Computed values

r²SCAN+rVV10 run on model SiOCH: methylated a-SiO2, 2.8 Si-CH3 nm⁻², 1.4 OH nm⁻², reaction O-H* + Ru(EtCp)2 → O-Ru(EtCp)* + EtCpH (Ru(EtCp)2 = bis(ethylcyclopentadienyl)ruthenium) at a full inhibitor layer of tris(dimethylamino)(methyl)silane (bound by SiMe(NMe2)3 + H* → SiC5H15N2* + C2H7N; 0.7 per nm²), cell footprint 1.45 nm² (remark: not checked against measurements; one patch of a glass that a learned potential made; the slab may have a lower form) finished: transition-state energy relative to the separated reactants = 1.76 eV, transition-state energy relative to the adsorbed state = 2.47 eV, ΔE‡ shift of the TS level by the inhibitor (inhibited − uninhibited, best site on each) = 0.57 eV, ΔE_r for forming the adsorbed products from the non-interacting reactants = 1.00 eV, net reaction energy with reactants and products at infinite separation = 2.51 eV
r²SCAN+rVV10 run on clean Ru(0001) surface, reaction Ru(dmpd)2 → C14H21Ru* + H* (by C-H scission; Ru(dmpd)2 = bis(2,4-dimethylpentadienyl)ruthenium) at a full inhibitor layer of acetylacetone (enol) (bound by Hacac → C5H7O2* + ½ H2; 2.5 per nm²), less one molecule per cell,, cell footprint 1.57 nm² (remark: not checked against measurements) finished: transition-state energy relative to the separated reactants = -0.26 eV, transition-state energy relative to the adsorbed state = 0.83 eV, ΔE‡ shift of the TS level by the inhibitor (inhibited − uninhibited, best site on each) = 3.39 eV, ΔE_r for forming the adsorbed products from the non-interacting reactants = -0.91 eV
rev-vdW-DF2//r²SCAN+rVV10 run on amorphous Si3N4 surface with 4.3 NH2 nm⁻² and 4.3 NH nm⁻², reaction N-H* + Hf(NMe2)4 → N-Hf(NMe2)3* + HNMe2 (Hf(NMe2)4 = tetrakis(dimethylamido)hafnium) at a full inhibitor layer of CF3COOH (bound by CF3COOH + NH2* → C2O2F3* + NH3; 3.4 per nm²), less one molecule per cell,, cell footprint 1.16 nm² (remark: not checked against measurements; its edge-sharing tetrahedra may be unusually reactive; one patch of a glass that a learned potential made; the slab has a lower form) finished: transition-state energy relative to the separated reactants = 0.20 eV, transition-state energy relative to the adsorbed state = 0.86 eV, ΔE‡ shift of the TS level by the inhibitor (inhibited − uninhibited, best site on each) = 0.83 eV, ΔE_r for forming the adsorbed products from the non-interacting reactants = -0.01 eV, net reaction energy with reactants and products at infinite separation = 0.14 eV
optB88-vdW//r²SCAN+rVV10 run on clean W(110) surface, reaction [C4H9N]H* + HfCl4 → [C4H9N]HfCl3* + HCl at a full inhibitor layer of butylamine (bound by BuNH2 → C4H10N* + ½ H2; 6.1 per nm²), cell footprint 1.48 nm² (remark: not checked against measurements; from a constrained structure, not a true saddle) finished: transition-state energy relative to the separated reactants = 4.37 eV, transition-state energy relative to the adsorbed state = 4.83 eV
rev-vdW-DF2//r²SCAN+rVV10 run on a-Al2O3 with a surface OH coverage of 7.2 per nm², reaction [CHO2]* + Mo(CO)6 → [CHO2]Mo(CO)5* + CO at a full inhibitor layer of HCOOH (bound by HCOOH + OH* → CHO2* + H2O; 4.5 per nm²), less one molecule per cell,, cell footprint 1.11 nm² (remark: not checked against measurements; an unconfirmed saddle; one patch of a glass that a learned potential made; the slab has a lower form) finished: transition-state energy relative to the separated reactants = 0.85 eV, transition-state energy relative to the adsorbed state = 1.33 eV